Simulation summary

We ran WC on SnZnCa2 in Fm-3m, no. 225 and found that its calculated band gap E_g is 0.00 eV.